## amorphous Ga-Zn mixed oxide with a molar Ga-to-Zn ratio of 2:1, Ga atom (neighbours O at 1.88, 1.90, 1.98 and 2.01 Å; H at 1.65 Å; nearest metal Ga at 2.95 Å; 1.65 Å from the defect) at an O vacancy holding two H (charge +2; as one H on metal and a hydroxyl; the missing O was bonded to 2 Ga and 1 Zn; nearest metals Zn at 1.7 Å, Ga at 1.8 Å, Ga at 3.1 Å, Ga at 3.3 Å and Ga at 3.3 Å)
r²SCAN results
remark: such values missed their lab check; a learned potential made the glass; includes a lasting rearrangement of the glass
⁷¹Ga QCC (C_Q): -11.3 MHz
quadrupolar asymmetry parameter η$_Q$: 0.51

## rutile O$_2$Sn [P4$_2$/mnm], complex of F at the O position and Al at the Sn position, charge +1, spin 1/2, about Cs symmetry, nucleus: Sn with 6 O at 2.02 to 2.24 Å, 2.24 Å from the atom with the most spin
PBEsol on HSE06 geometries results
Voronoi spin population of the atom: -0.005 electrons

## Ag$_3$Sn [Pmmn], Strukturbericht D0_a, b < c < a setting, stretched along [001] under uniaxial stress
r²SCAN results
tensile modulus at low strain: 65 GPa

## a-Ta$_2$O$_5$ functionalized with OH at 4.7 groups/nm², C atom (in C9H21O3Ti; bonded to 3 H and C; one of 6 alike) of the adsorbed product of the step O-H* + Ti(OiPr)4 → O-Ti(OiPr)3* + iPrOH, areal coverage of 0.79 per square nanometer
r²SCAN on r²SCAN+rVV10 geometries results
remark: one small patch, and a learned potential made the glass; the surface is metastable, as it has a lower form; the product may have lower forms
Bader effective charge of carbon in the ground state: -0.02 e
final-state Bader charge of C, including the core-hole charge: -1.12 e
Bader electron gain ΔN of the adsorbate in response to core ionization (overestimates the transferred charge): 0.10
spread of the C 1s initial-state shifts across like atoms (highest minus lowest): 0.31 eV

## beta-Ga$_2$O$_3$, complex of the H interstitial and Fe at the Ga position, charge 0, spin 2, on the Ga site with 6 O at a mean 2.00 Å, about C1 symmetry, nucleus: O with 3 Ga at 1.84 to 2.03 Å and 1 Fe at 2.17 Å, 2.17 Å from the atom with the most spin
HSE06 results
¹⁷O A-tensor eigenvalue of smallest magnitude: -8.11 MHz
intermediate-magnitude principal value of the ¹⁷O hyperfine tensor: -8.70 MHz
principal component of A(¹⁷O) with the largest absolute value: -14.6 MHz
A$_{iso}$^core(¹⁷O): 1.07 MHz

## gaseous Co(CO)2(NO)(OH2), name: aquadicarbonyl(nitrosyl)cobalt
G0W0@ωB97X-D3(BJ)//ωB97X-D3(BJ) results
remark: not checked against measurements; spin-contaminated
E$_B$ of occupied level 7 (numbered from the HOMO, degenerate levels grouped): 9.4 eV
E$_B$ of occupied level 8 (numbered from the HOMO, degenerate levels grouped): 9.6 eV
E$_B$ of occupied level 9 (numbered from the HOMO, degenerate levels grouped): 14.2 eV
E$_B$ of occupied level 10 (numbered from the HOMO, degenerate levels grouped): 14.2 eV
E$_B$ of occupied level 11 (numbered from the HOMO, degenerate levels grouped): 14.7 eV
E$_B$ of occupied level 12 (numbered from the HOMO, degenerate levels grouped): 14.9 eV

## rutile GeO$_2$, Mn at the Ge position, charge 0, spin 3/2, about D2h symmetry, nucleus: O with 3 Ge at 1.87 to 1.91 Å, 3.45 Å from the atom with the most spin, mean of 4 alike
HSE06 results
isotropic ¹⁷O hyperfine constant A$_{iso}$: -1.33 MHz
anisotropic ¹⁷O hyperfine coupling constant b (A∥ = a + 2b): -0.34 MHz
eQV_zz/h at the ¹⁷O nucleus: 8.00 MHz
electric field gradient asymmetry parameter: 0.07
Voronoi spin population of the atom: 0.004 electrons
p-projected spin magnetization within the atom's PAW sphere: 0.003 electrons

## Si diffusion along the Σ5 (310)[001] symmetric tilt grain boundary in fcc Rh
RPBE results
remark: the same calculation in r2SCAN missed its lab check; may depend on the cell's width
activation enthalpy of diffusion in the [001] direction, including any defect formation enthalpy: 1.45 eV
activation enthalpy of diffusion in the [1$\bar{3}$0] direction, including any defect formation enthalpy: 1.73 eV
activation energy in the easiest direction minus the bulk value: -1.17 eV
E$_a$,gb(min) − E$_a$,bulk + ΔE$_{seg}$: -1.84 eV